Compound  Space group  System  Theory  Remark  Electron effective mass [m_e]
Mg3Cd3Zn2S8  C2/m  at 3 GPa  vdW-DF-cx  doubtful  0.26
rhombohedral BiAlO3  R3c  -  PBEsol  -  0.40